Ag1 Ni2 Zn9 (space group P4/mmm, #123) was studied in r2SCAN meta-GGA, where its unscreened plasma energy of free electrons equals 7.69 eV, its least unscreened plasma energy over polarisations equals 7.31 eV, its lowest plasmon equals 12.57 eV, its plasmonic quality −ε1/ε2 at 633 nm equals 0.49, its sunlight absorbed by an opaque piece equals 28 % and its daylight through a 10 nm film equals 23 %.

Within r2SCAN meta-GGA, Fe5 P3 Tb1 (space group Pnma, #62) is found to have a net moment without 4f moments of 0.00 μB per formula unit.